DFT results

HSE run on tetragonal ordered AlSb₀.₅P₀.₅ (space group #115) finished: E_form = -0.44 eV atom⁻¹
r²SCAN run on cubic KMgBO₃ (100) surface (space group #198) finished: surface formation energy = 0.78 J m-2
Boltzmann equation in r²SCAN+rVV10 run on tetragonal BeCdGe₂P₄ (space group #82) finished: coherence fraction κ_C/(κ_P + κ_C) at 300 K from r2SCAN BTE calculations = 0.27 %, anisotropy factor κ_lat(max)/κ_lat(min) at T = 300 K from the BTE with the r2SCAN meta-GGA = 1.22, minimum over directions of the lattice thermal conductivity κ_l at 300 K from r2SCAN Boltzmann transport = 17.73 W m-1 K-1, mean ratio of phonon line width to phonon frequency at 300 K (DFT-BTE, r2SCAN) = 0.47 %, average lattice thermal conductivity at 300 K (r2SCAN+rVV10) = 20.36 W m-1 K-1
HSE run on Ag2MoCl6 (space group R-3) (remark: without spin-orbit coupling) finished: minimum vertical separation between the two lowest conduction bands near the CBM (HSE06, up to 5 eV) = 2.97 eV
strained cells' levels (r²SCAN, without spin-orbit coupling) run on rhombohedral ordered Sn₀.₂Ge₀.₈Te₀.₈Se₀.₂ (space group #160), temperature: 600, bands: hse06, carriers: holes, doping: 19 finished: deformation potential E_def of the valence band = 4.0 eV
r²SCAN run on Zr3S (space group Cmcm) finished: photon-energy span of the hyperbolic band = 0.00 eV, C*_ab = 3, perceptual lightness L* = 79, redness (a*) = 2, b* = 2, plasma energy (minimum over polarisation directions) = 2.40 eV
r²SCAN+U run on tetragonal PdCrTiO₆ (space group #102) finished: maximum magnetic moment on an individual atom = 1.77 μB, magnetisation μ_0M = 0.25 T, energetic preference for ferromagnetism over the lowest-lying alternative ordering = 2 meV per magnetic atom
Meep, on r²SCAN+rVV10 with the gap of HSE06 run on chalcopyrite AgAlSe₂, gap: HSE06, wavelength: 193, period: 100, width: 30, height: 300 (remark: a lower bound) finished: wire-grid extinction ratio (ER) at λ = 193 nm = 58.4 dB
Boltzmann equation in r²SCAN+rVV10 run on Bi4Ga2S9 (space group P-3c1) finished: mean ratio of phonon line width to phonon frequency at 300 K (DFT-BTE, r2SCAN) = 8.45 %
r²SCAN+rVV10 run on monoclinic CaTeO₃ (space group #4) finished: modulus of rigidity (G) = 22 GPa, E = 55 GPa
anisotropic Eliashberg theory in r²SCAN run on rhombohedral ordered ScSe₀.₈S₀.₂ (space group #166), spin-orbit: if heavy finished: anisotropic Eliashberg Tc with the r2SCAN functional (incl. SOC correction, if any) = 1.5 K
r²SCAN+rVV10 run on trigonal Sc₃Pt₂ (space group #164) finished: modulus of rigidity (G) = 50 GPa, E = 131 GPa
r²SCAN's bands fitted to HSE06's (with spin-orbit coupling) run on rhombohedral AuScS₂ (space group #166) finished: E_g used (HSE06+SOC) = 2.00 eV
the Bethe-Salpeter equation for an X-ray absorption spectrum (on r²SCAN's bands) run on monoclinic Ga₄SnO₈ (space group #12) (remark: at one of O's 4 sites) finished: X-ray absorption cross section at the first maximum of the oxygen K edge from the Bethe–Salpeter equation = 2.01 Mb
r²SCAN+rVV10 run on rock-salt PaC finished: V/N = 16.3 Å^3/atom
r²SCAN run on orthorhombic ZrNb₂C₂ (space group #71) finished: V/N = 14.2 Å^3/atom